## bare Mo(110), Mo(CO)6 adsorbed on a full inhibitor layer of 1-hexyne (bound by BuCCH → C6H9* + ½ H2; 5.9 per nm²), less one molecule per cell,, 1.54 nm² cell
r2SCAN+rVV10 results
shortest distance from the molecule's O to an inhibitor's H: 2.41 Å
height of the precursor's Mo above the undisturbed layer's top heavy atom: 2.1 Å
net Bader charge of the adsorbed molecule: -0.03 e